Crystal & Symmetry & Case & Method & Result \\
\hline
orthorhombic NiCo$_{5}$Ir & No. 65 & - & GGA-PBEsol & cell length a 3.550 Å; unit-cell edge length b 24.50 Å; c-axis length 3.529 Å; mass density 11.81 g/cm^3; mean nearest-neighbour distance 2.454 Å; minimum distance from Co to its nearest neighbors 2.419 Å \\
tetragonal Ga$_{2}$AuAgSe$_{4}$ & No. 82 & +0.75% uniaxial strain along [100] & HSE & calculated smallest direct gap 0.808 eV; E(ε) − E(0) 0.163 meV per atom; uniaxial stress σ (positive in tension) 0.292 GPa \\